* MgHf2Ni4Al (P-3m1, #164), (11-20) face, thickness t = 10.3 Å: rMS-RPBEl (remark: doubtful: it includes the strain energy of another functional's geometry) surface energy per unit area 1.9 J/m2